Simulation summary

cubic titanium nitride TiN (Fm-3m, No. 225), under a constant hydrostatic pressure of 4 GPa, in shear on (110) along [1-10], other stresses relaxed, stress and strain counted from the hydrostatic state / r²SCAN / shear component of the Cauchy stress at an imposed shear strain of 1.4%: 3.71 GPa / shear component of the Cauchy stress at an imposed shear strain of 3.5%: 9.02 GPa / shear component of the Cauchy stress at an imposed shear strain of 7%: 17.2 GPa / shear component of the Cauchy stress at an imposed shear strain of 10.5%: 24.6 GPa
hexagonal SiC (P63mc, No. 186), 4H polytype, in shear on (11-22) along [11-2-3], other stresses relaxed / GGA-PBEsol / shear component of the Cauchy stress at an imposed shear strain of 31.5%: 45.9 GPa
cubic Mo (Im-3m, No. 229), in shear on (110) along [1-10], other stresses relaxed / r²SCAN / shear component of the Cauchy stress at an imposed shear strain of 1.4%: 2.27 GPa / shear component of the Cauchy stress at an imposed shear strain of 3.5%: 5.72 GPa / shear component of the Cauchy stress at an imposed shear strain of 7%: 11.2 GPa / shear component of the Cauchy stress at an imposed shear strain of 10.5%: 15.8 GPa / shear component of the Cauchy stress at an imposed shear strain of 14%: 18.8 GPa / shear component of the Cauchy stress at an imposed shear strain of 15.8%: 19.3 GPa
TiSi2 (Fddd), C54 structure, axes b < a < c, in shear on (001) along [110], other stresses relaxed / RPBE / shear component of the Cauchy stress at an imposed shear strain of 1.4%: 1.08 GPa / shear component of the Cauchy stress at an imposed shear strain of 3.5%: 2.70 GPa / shear component of the Cauchy stress at an imposed shear strain of 7%: 5.47 GPa / shear component of the Cauchy stress at an imposed shear strain of 10.5%: 8.23 GPa / shear component of the Cauchy stress at an imposed shear strain of 14%: 10.8 GPa / shear component of the Cauchy stress at an imposed shear strain of 17.5%: 12.9 GPa
cubic Ge (Fd-3m, No. 227), in shear on (111) along [1-10], other stresses relaxed / RPBE / shear component of the Cauchy stress at an imposed shear strain of 21%: 5.56 GPa / shear component of the Cauchy stress at an imposed shear strain of 24.5%: 5.65 GPa / shear component of the Cauchy stress at an imposed shear strain of 28%: 5.53 GPa
SiO2 (P3121), α-quartz structure, in shear on (11-20) along [0001], other stresses relaxed / RPBE (remark: the indices depend on the axes' setting, which may be turned 180° about c from the usual one; past the peak, where the crystal may have given way) / shear component of the Cauchy stress at an imposed shear strain of 32.4%: 12.7 GPa
gallium nitride GaN (P63mc, No. 186), ordered substitutional alloy with Al occupying 1/2 of the Ga sites, wurtzite structure, neutral GaAlN2 cell of symmetry P3m1, Al fills whole (0001) planes, in shear on (10-10) along [-12-10], other stresses relaxed / r²SCAN / shear component of the Cauchy stress at an imposed shear strain of 1.4%: 1.74 GPa / shear component of the Cauchy stress at an imposed shear strain of 3.5%: 4.32 GPa / shear component of the Cauchy stress at an imposed shear strain of 7%: 8.45 GPa / shear component of the Cauchy stress at an imposed shear strain of 10.5%: 12.2 GPa / shear component of the Cauchy stress at an imposed shear strain of 14%: 15.4 GPa / shear component of the Cauchy stress at an imposed shear strain of 17.5%: 17.9 GPa
cubic Si (Fd-3m, No. 227), in shear on (111) along [-1-12], other stresses relaxed / r²SCAN / shear component of the Cauchy stress at an imposed shear strain of 21%: 13.2 GPa
cubic BN (F-43m, No. 216), in shear on (111) along [1-10], other stresses relaxed / RPBE / shear component of the Cauchy stress at an imposed shear strain of 1.4%: 4.67 GPa / shear component of the Cauchy stress at an imposed shear strain of 3.5%: 11.6 GPa / shear component of the Cauchy stress at an imposed shear strain of 7%: 22.9 GPa / shear component of the Cauchy stress at an imposed shear strain of 10.5%: 33.6 GPa / shear component of the Cauchy stress at an imposed shear strain of 14%: 43.3 GPa / shear component of the Cauchy stress at an imposed shear strain of 17.5%: 51.9 GPa
aluminum nitride AlN (P63mc, No. 186), ordered substitutional alloy with B occupying 1/8 of the Al sites, wurtzite structure, neutral Al7BN8 cell of symmetry P3m1, in shear on (10-10) along [-12-10], other stresses relaxed / r²SCAN / shear component of the Cauchy stress at an imposed shear strain of 1.4%: 1.99 GPa / shear component of the Cauchy stress at an imposed shear strain of 3.5%: 4.93 GPa / shear component of the Cauchy stress at an imposed shear strain of 7%: 9.52 GPa / shear component of the Cauchy stress at an imposed shear strain of 8.8%: 11.6 GPa / shear component of the Cauchy stress at an imposed shear strain of 10.5%: 13.5 GPa / shear component of the Cauchy stress at an imposed shear strain of 12.1%: 15.0 GPa
cubic intermetallic NiAl (Pm-3m, No. 221), in shear on (123) along [11-1], other stresses relaxed / r²SCAN / shear component of the Cauchy stress at an imposed shear strain of 21%: 11.1 GPa / shear component of the Cauchy stress at an imposed shear strain of 24.5%: 11.9 GPa / shear component of the Cauchy stress at an imposed shear strain of 27%: 12.2 GPa / shear component of the Cauchy stress at an imposed shear strain of 28%: 12.1 GPa / shear component of the Cauchy stress at an imposed shear strain of 29.8%: 11.9 GPa / shear component of the Cauchy stress at an imposed shear strain of 31.5%: 11.2 GPa
cubic C (Fd-3m, No. 227), in shear on (111) along [11-2], other stresses relaxed / GGA-PBEsol / shear component of the Cauchy stress at an imposed shear strain of 21%: 78.9 GPa / shear component of the Cauchy stress at an imposed shear strain of 24.5%: 85.1 GPa / shear component of the Cauchy stress at an imposed shear strain of 28%: 89.3 GPa / shear component of the Cauchy stress at an imposed shear strain of 31.5%: 92.3 GPa / shear component of the Cauchy stress at an imposed shear strain of 32.6%: 92.7 GPa / shear component of the Cauchy stress at an imposed shear strain of 33.2%: 92.7 GPa
cubic cobalt silicide CoSi2 (Fm-3m, No. 225), fluorite-type structure, under a constant hydrostatic pressure of 8 GPa, in shear on (001) along [110], other stresses relaxed, stress and strain counted from the hydrostatic state / r²SCAN / shear component of the Cauchy stress at an imposed shear strain of 1.4%: 1.52 GPa / shear component of the Cauchy stress at an imposed shear strain of 3.5%: 3.82 GPa / shear component of the Cauchy stress at an imposed shear strain of 7%: 7.40 GPa / shear component of the Cauchy stress at an imposed shear strain of 10.5%: 10.2 GPa
hexagonal zirconium boride ZrB2 (P6/mmm, No. 191), AlB2-type structure, in shear on (10-10) along [0001], other stresses relaxed / RPBE / shear component of the Cauchy stress at an imposed shear strain of 21%: 41.3 GPa / shear component of the Cauchy stress at an imposed shear strain of 24.5%: 44.8 GPa / shear component of the Cauchy stress at an imposed shear strain of 28%: 46.0 GPa
cubic W (Im-3m, No. 229), in shear on (001) along [100], other stresses relaxed / RPBE / shear component of the Cauchy stress at an imposed shear strain of 1.4%: 1.97 GPa / shear component of the Cauchy stress at an imposed shear strain of 3.5%: 4.89 GPa / shear component of the Cauchy stress at an imposed shear strain of 7%: 9.86 GPa / shear component of the Cauchy stress at an imposed shear strain of 10.5%: 14.7 GPa / shear component of the Cauchy stress at an imposed shear strain of 14%: 19.3 GPa / shear component of the Cauchy stress at an imposed shear strain of 17.5%: 23.1 GPa
cubic indium phosphide InP (F-43m, No. 216), in shear on (111) along [-1-12], other stresses relaxed / RPBE / shear component of the Cauchy stress at an imposed shear strain of 1.4%: 0.35 GPa / shear component of the Cauchy stress at an imposed shear strain of 3.5%: 0.90 GPa / shear component of the Cauchy stress at an imposed shear strain of 7%: 1.87 GPa / shear component of the Cauchy stress at an imposed shear strain of 10.5%: 2.89 GPa / shear component of the Cauchy stress at an imposed shear strain of 14%: 3.94 GPa / shear component of the Cauchy stress at an imposed shear strain of 17.5%: 4.99 GPa
tetragonal tungsten silicide WSi2 (I4/mmm, No. 139), C11b structure, in shear on (010) along [100], other stresses relaxed / r²SCAN (remark: past the first instability in r2SCAN) / shear component of the Cauchy stress at an imposed shear strain of 17.5%: 31.6 GPa / shear component of the Cauchy stress at an imposed shear strain of 21%: 34.9 GPa / shear component of the Cauchy stress at an imposed shear strain of 24.5%: 37.0 GPa / shear component of the Cauchy stress at an imposed shear strain of 28%: 37.9 GPa / shear component of the Cauchy stress at an imposed shear strain of 29.8%: 37.7 GPa / shear component of the Cauchy stress at an imposed shear strain of 31.5%: 35.6 GPa
hexagonal zinc oxide ZnO (P63mc, No. 186), wurtzite structure, in shear on (10-10) along [-12-10], other stresses relaxed / RPBE / shear component of the Cauchy stress at an imposed shear strain of 1.4%: 0.57 GPa / shear component of the Cauchy stress at an imposed shear strain of 3.5%: 1.43 GPa / shear component of the Cauchy stress at an imposed shear strain of 7%: 2.81 GPa / shear component of the Cauchy stress at an imposed shear strain of 10.5%: 4.11 GPa / shear component of the Cauchy stress at an imposed shear strain of 14%: 5.27 GPa / shear component of the Cauchy stress at an imposed shear strain of 17.5%: 6.25 GPa
cubic magnesium oxide MgO (Fm-3m, No. 225), in shear on (001) along [110], other stresses relaxed / GGA-PBEsol / shear component of the Cauchy stress at an imposed shear strain of 1.4%: 2.04 GPa / shear component of the Cauchy stress at an imposed shear strain of 3.5%: 5.08 GPa / shear component of the Cauchy stress at an imposed shear strain of 7%: 9.94 GPa / shear component of the Cauchy stress at an imposed shear strain of 10.5%: 14.4 GPa / shear component of the Cauchy stress at an imposed shear strain of 14%: 18.1 GPa / shear component of the Cauchy stress at an imposed shear strain of 17.5%: 21.0 GPa
cubic cerium oxide CeO2 (Fm-3m, No. 225), fluorite-type structure, in shear on (111) along [11-2], other stresses relaxed / GGA-PBEsol (remark: past the first instability in r2SCAN) / shear component of the Cauchy stress at an imposed shear strain of 21%: 14.7 GPa / shear component of the Cauchy stress at an imposed shear strain of 24.5%: 16.1 GPa / shear component of the Cauchy stress at an imposed shear strain of 28%: 16.8 GPa / shear component of the Cauchy stress at an imposed shear strain of 31.5%: 16.2 GPa
Au (Fm-3m), in shear on (110) along [001], other stresses relaxed / RPBE (remark: past the first instability in r2SCAN) / shear component of the Cauchy stress at an imposed shear strain of 10.5%: 1.75 GPa / shear component of the Cauchy stress at an imposed shear strain of 12.2%: 1.87 GPa / shear component of the Cauchy stress at an imposed shear strain of 14%: 1.93 GPa / shear component of the Cauchy stress at an imposed shear strain of 15.7%: 1.96 GPa / shear component of the Cauchy stress at an imposed shear strain of 17.5%: 1.93 GPa / shear component of the Cauchy stress at an imposed shear strain of 21%: 1.81 GPa
cubic intermetallic RuAl (Pm-3m, No. 221), in shear on (001) along [100], other stresses relaxed / RPBE (remark: past the first instability in r2SCAN) / shear component of the Cauchy stress at an imposed shear strain of 17.5%: 17.4 GPa / shear component of the Cauchy stress at an imposed shear strain of 21%: 19.1 GPa / shear component of the Cauchy stress at an imposed shear strain of 24.5%: 20.3 GPa / shear component of the Cauchy stress at an imposed shear strain of 28%: 20.7 GPa / shear component of the Cauchy stress at an imposed shear strain of 29.8%: 20.7 GPa / shear component of the Cauchy stress at an imposed shear strain of 31.5%: 19.8 GPa
trigonal lanthanum oxide La2O3 (P-3m1, No. 164), A-type structure, in shear on (0001) along [-12-10], other stresses relaxed / r²SCAN (remark: the structure may change to another form before the highest stress; the indices depend on the axes' setting, which may be turned 180° about c from the usual one) / shear component of the Cauchy stress at an imposed shear strain of 24.5%: 5.04 GPa / shear component of the Cauchy stress at an imposed shear strain of 28%: 5.08 GPa / shear component of the Cauchy stress at an imposed shear strain of 31.5%: 5.12 GPa / shear component of the Cauchy stress at an imposed shear strain of 35%: 5.24 GPa / shear component of the Cauchy stress at an imposed shear strain of 38.5%: 5.39 GPa / shear component of the Cauchy stress at an imposed shear strain of 42%: 5.55 GPa
cubic aluminum arsenide AlAs (F-43m, No. 216), in shear on (111) along [11-2], other stresses relaxed / r²SCAN / shear component of the Cauchy stress at an imposed shear strain of 1.4%: 0.50 GPa / shear component of the Cauchy stress at an imposed shear strain of 3.5%: 1.20 GPa / shear component of the Cauchy stress at an imposed shear strain of 7%: 2.25 GPa / shear component of the Cauchy stress at an imposed shear strain of 10.5%: 3.15 GPa / shear component of the Cauchy stress at an imposed shear strain of 14%: 3.92 GPa / shear component of the Cauchy stress at an imposed shear strain of 17.5%: 4.56 GPa